DFT results

formula, case, method, remark, "qB(reacting Ru, TS) from Bader charge analysis [e]", "qB(reacting C, TS) from Bader charge analysis [e]", "qB(reacting H, TS) from Bader charge analysis [e]"
bare Ru(0001), "reaction HfCp(NMe2)3 → C11H22HfN3* + H* (by C-H scission; HfCp(NMe2)3 = (cyclopentadienyl)tris(dimethylamido)hafnium) at a full inhibitor layer of butanethiol (bound by BuSH → C4H9S* + ½ H2; 5.7 per nm²), less one molecule per cell,, 1.57 nm² cell", r2SCAN+rVV10, an unconfirmed saddle, 0.05, 0.55, -0.20